We ran transition-state theory on r2SCAN+rVV10 on a Rh adatom on W(100) (remark: this method missed its lab check on barriers; the slab's magnetism may be an artefact) and found that its rate constant k_hop(25 °C) per path, easiest direction is 1.8e-05 s⁻¹, its rate constant k_hop(100 °C) per path, easiest direction is 0.047 s⁻¹, its rate constant k_hop(250 °C) per path, easiest direction is 380 s⁻¹ and its rate constant k_hop(400 °C) per path, easiest direction is 55000 s⁻¹. When a C atom (bonded to 2 H and 2 F) of intact adsorbed CH2F2 on hydroxylated monoclinic HfO2(-111), with 2.3 terminal OH and 2.3 bridging OH per nm² (coverage 0.76 per nm²) is calculated with r2SCAN+rVV10, the C-H bond distance is 1.09 angstrom, the smallest bond length d(C–F) is 1.35 angstrom, the distance from C to its farthest bonded F neighbor is 1.40 angstrom and the height z (z = 0 at the top heavy atom of the adsorbate-free surface) is 1.3 angstrom. We ran LAK on r2SCAN geometries on an O atom (bonded to 2 In and 2 Zn at 2.01 to 2.23 Å) in In-Zn-O in the amorphous phase (In:Zn at. ratio 1:2) (pristine, quenched model 4) (remark: such values missed their lab check; a learned potential made the glass) and found that its C_Q(¹⁷O) is -2.19 MHz. We ran PBE0-D3(BJ)/SMD//B3LYP-D4 on the aqueous cleavage of the Si-O bond of Si(C(CH3)3)(CH3)2-OSiH3 (a cluster model of a silylated oxide or low-k film) by HF with H3O⁺ (reactants plus 3 explicit H2O, preformed etchant complex conc. 1 M, direct non-adduct route) (remark: this method missed its lab check) and found that its free energy of activation ΔG_act (25 °C, max. rise from reactants or any prior minimum) is 111.6 kJ/mol and its log10 of the pseudo-first-order Eyring rate constant per bond in s⁻¹ at 25 °C and 1 mol/L preassociated etchant is -6.8. We ran HSE06 on Mn in an interstitial position in cuprite (Cu₂O) (remark: a lower state may be missing; spin-orbit coupling matters here, and is left out; a less sure level; less sure for a partly filled d or f shell; the guest may have taken a host atom's site; this method missed its lab check) and found that its trap level Et − Ev (2+/+) is 0.69 eV, its trap depth Ec − Et (2+/+) is 1.35 eV, its trap level Et − Ev (+/0) is 1.64 eV and its donor ionization energy (+/0) is 0.39 eV. When a C atom (bonded to 3 H and N; C-N 1.47 Å; one of 2 alike) of intact adsorbed Sn(NMe2)4 on Si(100)-(2×1), with one F on each dimer atom (coverage 0.85 per nm²) is calculated with r2SCAN+rVV10 (remark: at best metastable, as a reacted form is lower), the smallest bond length d(C–H) is 1.09 angstrom, the distance from C to its farthest bonded H neighbor is 1.10 angstrom and the height z (z = 0 at the top heavy atom of the adsorbate-free surface) is 0.3 angstrom. When the vapor-phase ligand metathesis of InF₃ with TiCl₄ giving InClF₂ and TiCl₃F is calculated with ωB97X-D3(BJ), the newly formed In–Cl bond distance in product 1 is 2.27 angstrom, the Mayer bond order between the newly bonded In and Cl atoms in the first product is 1.09, the q_Hirshfeld(In) in product 1 is 0.87 e, the length of the newly formed Ti–F bond in the second product is 1.73 angstrom, the Ti–F Mayer bond order in the second product (new bond) is 1.03 and the Hirshfeld charge at the Ti center of the second product is 0.52 e. We ran r2SCAN on HSE06 geometries on Be replacing Si in 3C-SiC (3C polytype, charge 0, spin 1, about C2v symmetry, nucleus: Si with 4 C at 1.87 to 1.90 Å, 1.87 Å from the atom with the most spin, mean of 4 alike) and found that its net unpaired spin inside the atomic Voronoi polyhedron is 0.002 electrons. When TiCl4 adsorbed on Si-terminated C54-TiSi2(111) precovered with 17.6 H per nm² (1.36 nm² cell) is calculated with RPBE//rev-vdW-DF2 (remark: the same calculation in rev-vdW-DF2 missed its lab check on clean surfaces; the surface itself rearranges; the layer has a lower arrangement that the search missed; the search may have missed a lower arrangement of the layer; may include a further rebuilding of the surface; it binds differently on the clean surface), the weakening of adsorption relative to the clean surface (positive if weaker) is -0.30 eV. We ran DD-PBE0 on HSE06 geometries on W replacing Zr in monoclinic ZrO₂ (P2₁/c) (charge 0, spin 1, about C1 symmetry, nucleus: Zr with 7 O at 2.05 to 2.28 Å, 3.44 Å from the atom with the most spin) (remark: hardly checked against measurements for such a metal; the isotropic part is numerically unsure by about 3 MHz; the isotropic part lacks core polarization) and found that its a_iso(⁹¹Zr) is -4.72 MHz. We ran r2SCAN on the Mn_Rh-O_i pair in Rh (Fm3̄m) (108-site supercell, pair distance 1.81 Å, no shared host neighbors, O coordinated to 3 Rh) and found that its Mn site moment, m(Mn) is 3.35 μB and its O site moment, m(O) is 0.03 μB. When the Y vacancy in bixbyite Y₂O₃ (Y site surrounded by 6 O atoms averaging 2.28 Å away, m_tot(q = 0) = 1 μB, m_tot(q = -1) = 0 μB) is calculated with HISS (remark: one charge is never the lowest (negative U); such values missed their lab check), the vertical emission energy for radiative capture of an electron by the defect in charge state 0 is 2.16 eV and the vertical optical ionization energy, electron to the conduction band, initial charge state -1 is 5.55 eV. We ran a mean-field microkinetic model on rev-vdW-DF2 (worse than guessing on published processes) on Ir(100) surface under thermal ALD of Ir with Ir(CH₂CHCH₂)₃, O₃ and H₂ supplied in turn (doses: 10 Pa for 2 s then 100 Pa for 10 s then 100 Pa for 10 s, with 5 s purges) (remark: this model missed its lab check; the model has no sink for the precursor's carbon, so any that stays limits growth; self-limited growth) and found that its net Ir loading per cycle at T = 200 °C is 1.2 atoms/nm² and its net Ir loading per cycle at T = 300 °C is 1.1 atoms/nm². When an O atom (bonded to 2 In, 1 Ga and 1 Zn; 3.56 Å from the defect) at an O vacancy (charge +2; the missing O was bonded to 4 In; nearest metals In at 2.3 Å, In at 2.4 Å, In at 2.5 Å, In at 2.6 Å and Ga at 3.5 Å) in amorphous In-Ga-Zn oxide (In:Ga:Zn = 3:1:2) is calculated with LAK on r2SCAN geometries (remark: such values missed their lab check; a learned potential made the glass), the C_Q(¹⁷O) is 2.77 MHz. We ran rev-vdW-DF2 on Al on W's site beside a vacancy of Se in free-standing monolayer 2H-WSe2 (remark: a lower bound, as the guest's own compounds aren't counted; not checked against measurements) and found that its formation energy in charge state 0, W-rich conditions, with Al in equilibrium with fcc Al is 3.31 eV and its formation energy in charge state 0, Se-rich conditions, with Al in equilibrium with fcc Al is 2.57 eV. When an O atom (of a hydroxyl; neighbours In at 2.18 Å (which has 5 O), In at 2.22 Å (6 O), In at 2.55 Å (6 O); H at 0.971 Å; 0.97 Å from the defect) at interstitial H (charge +1; as a hydroxyl; nearest metals In at 2.6 Å, In at 2.7 Å, In at 2.7 Å, Zn at 2.9 Å and Ga at 2.9 Å) in amorphous InGaZnO_x (In/Ga/Zn molar ratio 5/1/6) (1 eV smearing, energy calibration from the experimental ZnO peak position) is calculated with r2SCAN with half a core hole (remark: not checked against measurements; a learned potential made the glass; includes a lasting rearrangement of the glass), the O K-edge absorption cross section at the 1st of 4 peaks is 1.06 Mb, the oxygen K-edge photoabsorption cross section at peak 2 of 4 is 0.93 Mb, the photoabsorption cross-section σ at the 3rd of 4 O K-edge peaks is 0.91 Mb and the σ_peak (O K-edge, peak 4 of 4) is 0.47 Mb.